LaInAsN [P63mc, No. 186] was studied in HSE06 hybrid DFT, where its computed direct gap E_g^dir equals 2.03 eV, its computed band gap with SOC equals 1.91 eV, its ρ_calc equals 6.28 g/cm³ and its energy relative to the most stable decomposition products equals -36 meV/atom. Within r2SCAN meta-GGA, TlYCdS3 [Cmcm] is found to have a computed direct gap E_g^dir of 2.50 eV and a computed band gap with SOC of 2.32 eV.